Calculated properties

PET-OMAD-S (machine-learned potential) run on Cs2TeSeS4 in P1, #1 finished: volume per atom = 32.9 Å^3/atom
DFT (PBEsol) run on Ba2SbSnAs in P2_1/m, #11 finished: volume per atom = 37.5 Å^3/atom
SevenNet-l3i5 (machine-learned potential) run on Sc2HfTiRu2Co2 in P4mm, #99, 1/1 superlattice finished: volume per atom = 15.6 Å^3/atom
LAK run on NbMoRu2Co2 in P-6m2, 1 + 1 superlattice finished: volume per atom = 13.9 Å^3/atom
DFT (PBEsol) run on Lu2NiIrAl4 in Amm2, #38, 1/1 superlattice finished: volume per atom = 17.3 Å^3/atom
PET-OMat-S (machine-learned potential) run on Fe3AlGe2 in P4/mmm, #123 finished: volume per atom = 11.9 Å^3/atom
PET-OMAD-S (machine-learned potential) run on ZnGa2Se2S2 in P-42m, 2 + 2 superlattice finished: volume per atom = 21.8 Å^3/atom
DFT (PBEsol) run on HfScRu in Pmmm, #47, 1/1 superlattice finished: volume per atom = 18.1 Å^3/atom